Formula & Case & Method & r(Si–N) for the bond being broken [angstrom] & Mayer bond order of the scissile silicon–nitrogen bond & r(Si–C) for the bond being broken [angstrom] & Mayer bond order of the scissile silicon–carbon bond & Distance between the Si and C atoms of the bond being made [angstrom] & Mayer bond order (MBO) of the Si–C bond being formed \\
\hline
the transition state of the gas-phase reaction Si(CH3)3(NHSi(CH3)3) + Si(CH3)(OSiH3)3 → Si(CH3)4 + Si(CH3)3(NHSi(OSiH3)3) & singlet path; second reactant: a molecular model of a methyl; surface modeled: a low-k organosilicate & ωB97X-D3(BJ) & 1.91 & 0.66 & 2.42 & 0.39 & 2.24 & 0.63 \\